{"formula": "SiHN(CH3)2 on the (110) surface of tungsten", "xc": "rev-vdW-DF2", "shortest bond from adsorbate N to surface W [Å]": 2.29, "shortest bond from adsorbate Si to surface W [Å]": 2.45, "shortest bond from adsorbate H to surface W [Å]": 1.91, "C-N bond length within the adsorbate [Å]": 1.48, "N-Si bond length within the adsorbate [Å]": 1.85, "Si-H bond length within the adsorbate [Å]": 1.67}
{"formula": "Se vacancy near the interface of amorphous HfO2 on monolayer WSe2", "case": "z = 1.6 Å into the WSe2 monolayer, with z = 0 at interface 1", "xc": "r²SCAN+rVV10", "remark": "one site in one model; the same calculation in HSE06 missed its lab check", "transition level above valence band of monolayer WSe2 (0/-1) [eV]": 0.98}
{"formula": "gas-phase dissociative ionization e⁻ + hfac → CF3CCHC(O)CF3 + O⁺ + 2 e⁻", "case": "parent molecule: the neutral radical of the hexafluoroacetylacetonato ligand", "xc": "B2GP-PLYP-D3(BJ)//ωB97X-D3(BJ)", "remark": "not checked against measurements", "thermochemical threshold energy at 0 K [eV]": 18.85}
{"formula": "methyl-functionalized amorphous SiO2 (model of SiOCH) with 2.8 Si-CH3/nm² and 1.4 OH/nm²", "case": "reaction CF3COOH → O2CCF3* + H* (opening one of the surface's Si-O bonds), A = 1.45 nm², P = 10 Pa", "xc": "transition-state theory on rev-vdW-DF2//r²SCAN+rVV10", "remark": "this method missed its lab check on sticking probabilities; one patch of a glass that a learned potential made; the product can fall back, so it assumes a further step that takes 1 s; the slab may have a lower form; with estimated vibrations", "log10 of the net rate per site in s⁻¹, ignoring competing reactions (150 °C)": -16.9, "log10 of the net rate per site in s⁻¹, ignoring competing reactions (250 °C)": -16.4, "log10 of the net rate per site in s⁻¹, ignoring competing reactions (350 °C)": -16.0, "log10 of the net rate per site in s⁻¹, ignoring competing reactions (450 °C)": -15.8}
{"formula": "Ta(NMe2)5 adsorbed on Mo(110), with half a layer of O in threefold hollows (2×1)", "case": "coverage 0.89 per nm², reacted: split into TaC8H24N4 (on Mo and O) and C2H6N (on Mo), 1 Ta-N bond opened", "xc": "rev-vdW-DF2", "remark": "not checked against measurements; other products may be lower", "reactive adsorption energy from the gas (negative if exothermic) [eV]": -1.86}
{"formula": "cleavage of CH4* into CH3* and H* on Rh(111) with 6.0 CH3 per nm² preadsorbed", "case": "in-plane cell area 1.01 nm²", "xc": "harmonic transition-state theory on RPBE//rev-vdW-DF2", "remark": "the search may have missed a lower arrangement of the layer; the reactant is unbound in this method, so this means little", "log10 of the forward rate constant in s⁻¹ (200 °C)": 2.2, "log10 of the forward rate constant in s⁻¹ (300 °C)": 3.6, "log10 of the forward rate constant in s⁻¹ (400 °C)": 4.6}
{"formula": "gaseous Si(OEt)3⁻", "case": "singlet, anion of: triethoxosilicon", "xc": "ωB97X-D3(BJ)", "zero-point energy [eV]": 5.774}
{"formula": "bixbyite indium oxide", "case": "Fe substitutional on In, charge +2, spin 3/2, on the In site with 6 O at a mean 2.18 Å, about S6 symmetry, nucleus: In with 6 O at 2.11 to 2.25 Å, 3.84 Å from the atom with the most spin, mean of 6 alike", "xc": "r²SCAN on HSE06 geometries", "remark": "the isotropic part lacks core polarization", "isotropic ¹¹⁵In hyperfine coupling a [MHz]": 8.07, "axial ¹¹⁵In hyperfine coupling b (A∥ = a + 2b) [MHz]": 0.44}
{"formula": "Si on the Sc site at the Σ5 (310)[001] symmetric tilt grain boundary of L1_2 Al3Sc", "case": "GB solute coverage = 0.95 atoms nm⁻²", "xc": "PBEsol + Landauer transport", "remark": "the same calculation in r2SCAN missed its lab check on pure metals' clean boundaries; may not be converged", "specific resistance added to the clean boundary's [fΩ m²]": 0.080, "specific resistance [fΩ m²]": 1.84, "mean electron reflection probability [%]": 51.7, "Landauer conductance per area [×10¹⁵ S/m²]": 0.2810}
{"formula": "θ-Al2O3", "sg": "C2/m", "case": "vacancy of O, charge -1, spin 1/2, on the O site with 3 Al at a mean 1.79 Å, about Cs symmetry, nucleus: O with 4 Al at 1.88 to 1.98 Å, 4.4 Å from the atom with the most spin, mean of 2 alike", "xc": "HSE06 hybrid DFT", "principal ¹⁷O hyperfine value (smallest in size) [MHz]": -33.6, "principal ¹⁷O hyperfine value (middle in size) [MHz]": -33.8, "principal ¹⁷O hyperfine value (largest in size) [MHz]": -44.3, "core-polarization part of the isotropic ¹⁷O hyperfine coupling [MHz]": 2.02}
{"formula": "the gas-phase dissociation LaHEt2 → LaHEt + C2H5", "xc": "ωB97M-V//ωB97X-D3(BJ)", "remark": "not checked against measurements", "bond dissociation energy at 0 K [eV]": 2.76}
{"formula": "hafnon (hafnium silicate)", "case": "F substitutional on O complexed with a Si-on-Hf antisite defect, q = -1, point group C1", "xc": "RPBE at r²SCAN's lattice", "bond length F-Si (at the defect) [Å]": 1.626}
{"formula": "0°-aligned MoS2 homobilayer with a lateral offset midway between those of AbA BcB and AbA CaC stacking", "case": "under 1 GPa of vertical compressive stress, atomic planes lettered upward, capitals mark anions", "xc": "rev-vdW-DF2", "remark": "not checked against measurements; sensitive to the choice of valence shells", "energy (enthalpy) relative to AbA BcB stacking [meV per unit cell]": 22.40, "interlayer spacing between the facing atomic planes [Å]": 3.020}
{"formula": "gas-phase dissociative electron attachment e⁻ + TaCl4(OMe) → TaCl4⁻ + OCH3", "xc": "ωB97M-V//ωB97X-D3(BJ)", "remark": "not checked against measurements; a ground state's spin is unsure", "thermochemical threshold energy at 0 K [eV]": 2.02}
{"formula": "gaseous AlH(NEt2)", "case": "name: (diethylamido)hydridoaluminium", "xc": "CCSD(T)//ωB97X-D3(BJ)", "remark": "not checked against measurements", "vertical ionization energy [eV]": 7.23, "adiabatic ionization energy [eV]": 6.10, "vertical electron affinity [eV]": 0.63, "adiabatic electron affinity [eV]": 1.15, "anion vertical detachment energy [eV]": 1.41}
{"formula": "otherwise clean Si(001)-2×1", "case": "reaction PH2* → PH* + H* (decomposition of an adsorbed fragment; the group's H moves to a surface Si atom that is two bonds from its site, and its P atom bonds to a surface Si atom that is two bonds from its site) at the two atoms of one dimer (Si-PH2 and Ge-H), 2.36 nm² cell", "xc": "r²SCAN+rVV10", "remark": "a bare dimer is flat rather than buckled in some state", "zero-point correction to the reaction energy [eV]": 0.00}
{"formula": "the reaction SiCl2I* → SiCl2* + I* on Si-terminated tetragonal WSi2(112)", "xc": "optB88-vdW//rev-vdW-DF2", "remark": "the same calculation in rev-vdW-DF2 missed its lab check; the saddle has no imaginary mode on a rigid slab; the surface itself rearranges", "activation barrier from the adsorbed reactant [eV]": 0.23}
{"formula": "gas-phase reaction Ti(NMe2)3(NEt2) → Ti(NHEt)(NMe2)3 + C2H4", "xc": "CCSD(T)//PBE0-D3(BJ)", "remark": "not checked against measurements", "reaction enthalpy at 298 K [kJ/mol]": 78.3}
{"formula": "bare Ru(0001) surface", "case": "reaction CF3COOH → O2CCF3* + H*, A = 1.01 nm² per cell", "xc": "RPBE//r²SCAN+rVV10", "remark": "not checked against measurements", "reaction energy (from the separated reactants to the adsorbed products, with the surface annealed) [eV]": -1.01}
{"formula": "electron-attachment-induced fragmentation of vapor-phase AsH(CF3) into As(CF3)⁻ and neutral H", "xc": "ωB97M-V//ωB97X-D3(BJ)", "remark": "not checked against measurements", "thermochemical threshold energy at 0 K [eV]": 1.17}
{"formula": "silicon (Si)", "case": "Fe interstitial, neutral charge state, spin moment 2 μ_B, defect density 1×10²⁰ cm⁻³", "xc": "PBEsol (partly with r²SCAN force constants) + T-matrix and Boltzmann transport", "remark": "the same calculation in r2SCAN missed its lab check; leaves out scattering by the defect's spin or reorientation; from a small supercell, whose images affect the defect strongly", "lattice thermal conductivity at 200 K [W/(m K)]": 118, "lattice thermal conductivity at 400 K [W/(m K)]": 58.9, "lattice thermal conductivity at 600 K [W/(m K)]": 39.9}
{"formula": "amorphous In-Ga-Zn-O (In:Ga:Zn = 4:2:3)", "case": "In atom (neighbours O at 2.04, 2.18, 2.20, 2.24, 2.31 and 2.31 Å; nearest metal Zn at 3.18 Å; 5.31 Å from the defect) at an O vacancy (charge +1; the missing O was bonded to 1 In, 1 Ga and 1 Zn; nearest metals Ga at 1.9 Å, Zn at 2.3 Å, In at 2.6 Å, Zn at 3.0 Å and In at 3.5 Å)", "xc": "LAK on r²SCAN geometries", "remark": "a learned potential made the glass; it may ionize in a larger cell; this form is never the stable one in HSE06", "net s spin on the atom (in its PAW sphere) [electrons]": 0.002, "net p spin on the atom (in its PAW sphere) [electrons]": 0.002, "net d spin on the atom (in its PAW sphere) [electrons]": 0.001}
{"formula": "Al0.67Sc0.33N:Gd (2.08 cat%), layered hexagonal structure with the layers fixed flat", "case": "fully relaxed, single Al31Sc16GdN48 SQS", "xc": "HSE06 on r²SCAN+rVV10 geometries", "remark": "this method missed its lab check; 4f levels left out", "calculated band gap (counting any defect levels) [eV]": 2.54}
{"formula": "gas-phase dissociation Zr(MeCp)Me(OMe) → Zr(MeCp)(OMe) + CH3", "xc": "PBE0-D3(BJ)//ωB97X-D3(BJ)", "remark": "not checked against measurements", "bond dissociation energy at 0 K [eV]": 2.91}